Computed values

* trigonal KNaSO4 (P3m1, #156): HSE06 hybrid DFT calculated VBM–CBM gap 7.08 eV